First-principles data

formula, system, functional, remark, bond length Ga-C [Å], shortest bond length Ga-O (to the surface) [Å], longest bond length Ga-O (to the surface) [Å], height above the adsorbate-free surface's top heavy atom [Å]
amorphous InGaZnO4 surface at a coverage of 6.9 OH per nm², "Ga atom (in C2H6Ga; bonded to 2 C, and to 2 O of the surface) of reacted GaMe3 (split into C2H6Ga (on O) and CH3 (on Ga)), coverage 0.86 per nm²", r2SCAN+rVV10, "one small patch, and a learned potential made the glass; the surface is metastable, as it has a lower form; other products may be lower", 1.96, 1.90, 2.03, 0.7